DFT results

When YbPdPtPb (P4/mmm) (superlattice period 1 + 1) is calculated with DFT (r2SCAN), the 589 nm reflectivity is 63.96 %, the n(589 nm) is 2.409, the imaginary refractive index (589 nm) is 3.888, the n(193 nm) is 1.233 and the imaginary refractive index (193 nm) is 1.781.

We ran DFT (r2SCAN) on SbRh₃ (Pm-3m) and found that its mean atomic volume is 15.1 Å^3/atom.

We ran MACE-MPA-0 (machine-learned potential) on Pt₃PdCoNiGe₆ (Pm) and found that its Debye temperature (elastic) is 244.1 K.

We ran OFR2 on MgCoNiIn (F-43m) (remark: doubtful) and found that its mean atomic volume is 14.1 Å^3/atom.

When ordered Al₀.₅Ga₀.₅Te (P4/nmm) (superlattice period 4 + 4) is calculated with DFT (LDA), the calculated energy gap is 0.00 eV.

When A15 Mo₃Al (Pm-3n) is calculated with LAK, the density of states within about 0.4 eV of the Fermi energy is 0.414 states/eV per atom.

We ran DFT (LDA) on YLuTa₂S₈ (P2/m) (superlattice period 1 + 1) (remark: doubtful: it includes the strain energy of another functional's geometry) and found that its enthalpy of formation is -1.43 eV/atom.

When Ti₄MnCr (Cmme) (superlattice period 2 + 2) is calculated with DFT (r2SCAN), the magnetic moment per atom is 0.33 μB/atom.

When WHfS₄ (Cmm2) is calculated with r2SCAN+D3(BJ), the density of states within about 0.4 eV of the Fermi energy is 0.482 states/eV per atom.

We ran DFT (r2SCAN) on ZnGa₂Se₂S₂ (P-42m) (superlattice period 2 + 2) and found that its calculated energy gap is 1.86 eV.

When ZnInAsSe (R3m) is calculated with SevenNet-0 (machine-learned potential), the isotropic shear modulus μ (Hill approximation) is 18.34 GPa, the Hill-averaged Young's modulus is 48.56 GPa, the elastic constant C11 is 74.44 GPa, the elastic constant C12 is 34.52 GPa, the elastic constant C13 is 29.55 GPa and the elastic constant C33 is 77.06 GPa.

When Am₂O₂BrCl (P4mm) (superlattice period 1 + 1) is calculated with TM, the magnetic moment per atom is 2.00 μB/atom.